First-principles data

Compound; Case; Method; Remark; Result
amorphous phase of In-Ga-Zn-O with 1:2:1 cation stoichiometry; In atom (bonded to 6 O at 2.11 to 2.22 Å), melt-quench model no. 8, without defects; r2SCAN with semicore states; "such values missed their lab check, which had only other elements; a learned potential made the glass"; ¹¹⁵In C_Q -89 MHz
amorphous In-Zn oxide (In:Zn = 5:1); "In atom (bonded to 6 O; 3.11 Å from the defect) at interstitial H (charge -1; as H on metal; nearest metals In at 1.7 Å, In at 2.5 Å, In at 3.1 Å, In at 3.3 Å and In at 3.4 Å)"; DFT-r2SCAN; "such values missed their lab check, which had only other elements; a learned potential made the glass; usually not the lowest form at this charge; includes a lasting rearrangement of the glass"; "¹¹⁵In C_Q -335 MHz; electric field gradient asymmetry parameter 0.64"